{"formula": "Ti6NbAl5", "sg": "P2/m", "case": "+4.5% shear strain between [100] and [010]", "xc": "DFT-r2SCAN", "theoretical energy band gap [eV]": 0.00}
{"formula": "C₁₆H₈Br₂As₂O₂", "sg": "P2₁/c, No. 14", "xc": "r2SCAN+D3(BJ)", "remark": "doubtful: the cells may differ in a second way, such as a distortion that only some of them made, so their differences needn't come from the stated change", "E_form [eV atom⁻¹]": -0.04}
{"formula": "CdHgZn2Te4", "sg": "Pm", "case": "+2.4% biaxial strain in the (001) plane", "xc": "DFT-r2SCAN", "volume [Å³ per atom]": 32.8}
{"formula": "Ti₂Nb₆C₄AsP₃", "sg": "Cm, No. 8", "xc": "DFT-r2SCAN", "DOS within ~0.4 eV of EF [states/eV per atom]": 0.288}
{"formula": "NbRu₅CoAl₅", "sg": "I4̄m2, No. 119", "case": "under 6 GPa", "xc": "DFT-r2SCAN", "unit-cell parameter a [Å]": 4.202, "c-axis lattice parameter [Å]": 17.78, "calculated density [g cm⁻³]": 8.379, "average distance from each atom to its closest neighbor [Å]": 2.553, "minimum distance from Al to its nearest neighbors [Å]": 2.526, "maximum first-shell Al–neighbour separation r_max [Å]": 3.043}
{"formula": "C₈H₆O₄S₂W", "sg": "P1̄, No. 2", "case": "under 3 GPa", "xc": "r2SCAN+D3(BJ)", "remark": "doubtful: the cell isn't fully relaxed", "electron band mass [m_0]": 3.32}
{"formula": "Sb4SeTe5", "sg": "Imm2", "case": "at 3 GPa", "xc": "r2SCAN-L", "DOS within ~0.2 eV of EF [states/eV per atom]": 0.621}
{"formula": "MoNb₂AlC₃", "sg": "R3m, No. 160", "xc": "DFT (LDA)", "remark": "doubtful: it includes the strain energy of another functional's geometry", "E_form [eV atom⁻¹]": -0.24}
{"formula": "Au₅In", "sg": "R32, No. 155", "xc": "PET-OMat-S (machine-learned potential)", "single-crystal elastic constant C44 [GPa]": 20.99, "VRH Poisson's ratio": 0.428, "polycrystalline P-wave velocity [km s⁻¹]": 2.922, "S-wave velocity of the polycrystalline material [km s⁻¹]": 1.037, "Debye characteristic temperature from elastic data [K]": 132.5}
{"formula": "zirconium monoboride (ZrB)", "sg": "Pnma, No. 62", "case": "at the lattice parameters of TiB", "lab value": "unstrained ZrB (cubic, Fm-3m): band gap = 0 eV (a metal, no gap)", "xc": "DFT-r2SCAN", "theoretical energy band gap [eV]": 0.00}
{"formula": "nickel trialuminide (NiAl₃)", "sg": "P6₃/mmc, No. 194", "case": "at the lattice parameters of IrAl₃", "xc": "DFT-r2SCAN", "DOS within ~0.2 eV of EF [states/eV per atom]": 0.501}
{"formula": "PbMgS₂", "sg": "P3m1, No. 156", "case": "under 4 GPa", "xc": "AM05", "directionally averaged hole effective mass (harmonic mean) [m_0]": 0.586}
{"formula": "PtNi₆Au", "sg": "P4/mmm, No. 123", "case": "under biaxial strain of -2.25% in the (001) plane", "xc": "SevenNet-0 (machine-learned potential)", "volume [Å³ per atom]": 12.3}
{"formula": "hexaiodobenzene (C₆I₆)", "case": "-2.25% (001) biaxial strain, out-of-plane dimension fixed", "xc": "r2SCAN+D3(BJ)-ATM", "directionally averaged hole effective mass (harmonic mean) [m_0]": 1.176, "elastic strain energy [meV per atom]": 2.719, "average in-plane stress (tensile positive) [GPa]": -0.837}
{"formula": "GeSn₃TeSe₃", "sg": "Amm2, No. 38", "xc": "DFT-r2SCAN", "volume [Å³ per atom]": 27.9}
{"formula": "Hf₂CoAl₃", "sg": "P6₃/mmc, No. 194", "xc": "DFT-r2SCAN", "DOS within ~0.4 eV of EF [states/eV per atom]": 0.597, "spin polarization P close to the Fermi level [%]": 19.42, "Voigt–Reuss–Hill shear modulus [GPa]": 106.1, "Young's modulus (Voigt–Reuss–Hill average) [GPa]": 253.1, "single-crystal elastic constant C11 [GPa]": 272.6, "single-crystal elastic constant C12 [GPa]": 71.18}